Calculated properties

crystal  system  method  remark  result
SiH2 adsorbed on hydroxylated monoclinic HfO2(-111), with 2.3 terminal OH and 2.3 bridging OH per nm²  coverage 0.76 per nm², intact  r2SCAN+rVV10  not checked against measurements  E_ads (negative for stable adsorption) -2.65 eV
Cl adatom on Si-terminated IrSi(011) (b < a < c setting)  -  r2SCAN+rVV10//rev-vdW-DF2  the same calculation in rev-vdW-DF2 missed its lab check  adsorption energy (negative values indicate binding) -3.80 eV; formation energy ΔE_f with respect to gaseous HCl and H2 -1.53 eV
benzaldehyde adsorbed on Si(100)-(2×1), with one Cl on each dimer atom  coverage 0.85 × 10¹⁴ cm⁻², molecular state  RPBE-D3//r2SCAN+rVV10  not checked against measurements; at best metastable, as a reacted form is lower in r2SCAN+rVV10  E_ads (negative for stable adsorption) -0.36 eV
iPrOH adsorbed on α-quartz SiO2(0001) with 9.7 geminal silanols per nm²  coverage 0.70 × 10¹⁴ cm⁻², molecular state  HSE06-D3//r2SCAN+rVV10  the same calculation in r2SCAN+rVV10 missed its lab check  E_ads (negative for stable adsorption) -0.74 eV
Al(CH3)3 adsorbed on Al-terminated RuAl(100)  -  rev-vdW-DF2  this method missed its lab check  adsorption energy (negative values indicate binding) -1.49 eV; formation energy, ΔE_form, using solid Al, CH4 gas and H2 gas as references 0.52 eV
OH adsorbed on bare bixbyite Y2O3(111)  coverage 0.52 per nm², intact  RPBE-D3//r2SCAN+rVV10  not checked against measurements  E_ads (negative for stable adsorption) -2.31 eV
WF6 on (1×1)-H/Ru(0001), H at fcc sites  coverage 0.99 × 10¹⁴ cm⁻², molecular state  vdW-DF2  not checked against measurements  E_ads (negative for stable adsorption) -0.35 eV
RhCl(PF3)2 on Rh(111) with 5.1 preadsorbed C2H5 per nm²  1.57 nm² surface supercell  optB88-vdW//rev-vdW-DF2  the same calculation in rev-vdW-DF2 missed its lab check on clean surfaces  adsorption energy (negative values indicate binding) -1.94 eV
EtSH adsorbed on amorphous Al2O3 with 7.2 F per nm²  coverage 0.90 × 10¹⁴ cm⁻², molecular state  rev-vdW-DF2//r2SCAN+rVV10  not checked against measurements; one small patch, and a learned potential made the glass; the surface is metastable, as it has a lower form; a bond of the surface opens  E_ads (negative for stable adsorption) -1.19 eV
SiF3CH3–MoSi2(110) adsorption system (tetragonal substrate, molybdenum/silicon surface termination)  -  rev-vdW-DF2  this method missed its lab check  adsorption energy (negative values indicate binding) -0.40 eV; E_form using CH4, SiH4, HF and H2 gases as references -4.26 eV
N2O on an unpassivated Ge(100) wafer surface, p(2×2) with buckled dimers  coverage 0.78 × 10¹⁴ cm⁻², molecular state  RPBE-D3//r2SCAN+rVV10  the same calculation in r2SCAN+rVV10 missed its lab check; at best metastable, as a reacted form is lower in r2SCAN+rVV10  E_ads (negative for stable adsorption) -0.21 eV
NH3 adsorbed on fluorinated rutile TiO2(110) with 5.2 terminal and 5.2 bridging F per nm²  coverage 0.87 × 10¹⁴ cm⁻², molecular state  r2SCAN+rVV10  not checked against measurements; depends on the slab's thickness; the surface is metastable, as it has a lower form  E_ads (negative for stable adsorption) -0.88 eV